With DFT (PBEsol), we obtain for a neutral Ti-on-Zr antisite (site 2 of 2) in HfZr2Ti2N5 (space group I4mm) (50-atom cell) a DOS within ~0.4 eV of EF of 0.397 states/eV per atom. With DFT (LDA), we obtain for the (10-10) surface of Co3Ni3Cu (space group P63/m) (11.3 Å film) a DOS within ~0.2 eV of EF of 1.282 states/eV per atom, an electron spin polarization in an energy window around EF of -71.08 % and a largest on-site spin moment of 1.857 Bohr magnetons. Calculations on a neutral Ca vacancy defect in tetragonal ordered Ba1.5Ca0.5Mg (space group P4/mmm, tetragonal) (24-atom simulation cell) with vdW-DF-C09 yield a DOS within ~0.4 eV of EF of 1.048 states/eV per atom. Calculations on the monoclinic Pt3Au2Cu4(100) surface (space group C2/m, monoclinic) (16.0 Å thick film) with BEEF-vdW (remark: doubtful: it includes the strain energy of another functional's geometry) yield a surface energy γ of 1.45 J/m2. With DFT (LDA), we obtain for Ge substituting for Mo in 2H-MoS2 (space group P63/mmc) (1 in 8) (remark: doubtful: it includes the strain energy of another functional's geometry) a substitutional energy of 5.25 eV. Calculations on Re substituting for Mn in ScMnGe (space group P4/nmm) (1 in 8) with DFT (r2SCAN) yield a DOS within ~0.4 eV of EF of 0.662 states/eV per atom, an electron spin polarization in an energy window around EF of -4.52 %, a net spin magnetization integrated over the cell of 23.49 Bohr magnetons and a largest on-site spin moment of 3.749 Bohr magnetons. Calculations on a substitutional Hf impurity at the Sb site (next to 6 Te) in trigonal GeSb4STe6 (space group P-3m1, trigonal) (site fraction 1/12) with rVV10 (remark: doubtful) yield a substitutional energy of -0.94 eV. With HSEsol, we obtain for neutral interstitial Sc in hexagonal ScPt2Zn (space group P6_3/mmc, hexagonal) (32-atom simulation cell) a DOS within ~0.4 eV of EF of 0.312 states/eV per atom. Calculations on trigonal Fr2BiF6 (space group P-3m1, trigonal) with PET-MAD-S 1.6 (machine-learned potential) yield a single-crystal elastic constant C44 of 29.57 GPa, a Poisson's ratio (Voigt–Reuss–Hill average) of 0.316, a longitudinal sound velocity vl (polycrystalline) of 3.451 km s⁻¹, an isotropic aggregate VS of 1.790 km s⁻¹ and an elastic Debye temperature θD of 220.6 K. Calculations on the (100) surface of Hg4ZnSe4Te (space group Imm2) (8.6 Å film) with hybrid DFT (HSE06) yield a conduction band minimum below the vacuum level of 4.42 eV. With PET-OMat-S (machine-learned potential), we obtain for a neutral Mg vacancy defect in tetragonal MgRuAs (space group P4/nmm, tetragonal) (24-atom supercell, referenced to the pure elements) an E_form of 0.78 eV. With DFT (r2SCAN), we obtain for a thin (111)-oriented layer of K2VBr6 (ca. 12 Å thick, in the ordered crystal's own setting, outermost K sites occupied by Ag) a work function φ of 6.36 eV. With rev-vdW-DF2, we obtain for a two-dimensional structure of orthorhombic AgPbI3 (space group Cmc2_1, orthorhombic) (1-layer-thick film) a conduction band minimum below the vacuum level of 3.98 eV. Calculations on a substitutional As impurity at the Pd site in A15 V3Pd (space group Pm-3n, cubic) (12.5% As doping) with DFT (r2SCAN) yield a DOS within ~0.4 eV of EF of 1.111 states/eV per atom. With vdW-DF-C09, we obtain for monoclinic Cs2CaZn2Se3S (space group Cm, monoclinic) a mixing energy relative to Cs2CaZn2S4 and Cs2CaZn2Se4 in the C2/m structure of 4.307 meV/atom. With DFT (PBEsol), we obtain for the (010) surface of PdAu2Sn4 (space group C2/m) (6.3 Å film) a work function φ of 4.41 eV.